Calculated properties

| compound | space group | method | EFG Vzz (O) [×10²¹ V/m²] | O quadrupolar asymmetry parameter ηQ | magnitude of e²qQ/h at the O site [MHz] | highest nuclear quadrupole resonance frequency of oxygen [MHz] | EFG Vzz (Br) [×10²¹ V/m²] | Br quadrupolar asymmetry parameter ηQ |
|---|---|---|---|---|---|---|---|---|
| CmOBr | P4/nmm | r²SCAN+rVV10 | 0.32 | 0.00 | 0.200 | 0.060 | -5.20 | 0.00 |